Formula & Symmetry & Theory & ΔE$_f$ [eV atom⁻¹] \\
\hline
cubic Fe$_7$Ge$_6$Tm$_4$ & Im$\bar{3}$m & PBE & -0.4 \\